crystal	case	method	remark	result
the reaction IrF6* → IrF5* + F* on Ir(100)	-	r²SCAN+rVV10//rev-vdW-DF2	the same calculation in rev-vdW-DF2 missed its lab check	E_TS − E_IS, with the adsorbed reactant as initial state 0.10 eV; E_a,app (from the gas-phase reactant) -2.77 eV
reaction Rh(acac)* → Rh* + acac* on Rh(100)	acac: acetylacetonate	RPBE//rev-vdW-DF2	the barrier may be too low, as DFT didn't follow the whole path	E_TS − E_IS, with the adsorbed reactant as initial state 0.85 eV
CHNH(ads) → CH(ads) + NH(ads) on mixed-terminated (Al/Ru) RuAl(110)	-	r²SCAN+rVV10//rev-vdW-DF2	the same calculation in rev-vdW-DF2 missed its lab check; the slab's lower magnetic state isn't used	E_TS − E_IS, with the adsorbed reactant as initial state 0.81 eV